| Crystal | System | Functional | Remark | Mean electronic dielectric constant |
|---|---|---|---|---|
| t-phase HfO₂ (P42/nmc) with 6.25% Gd (cation-site basis) and 1.56% compensating O vacancies (O-site basis) | +2% biaxial strain relative to the polar phase's (001) plane, lowest-energy orientation for this phase, one Hf₃₀Gd₂O₆₃ SQS cell | GGA-PBEsol | not checked against measurements; the tetragonal cell is distorted, and is tetragonal only on average | 4.93 |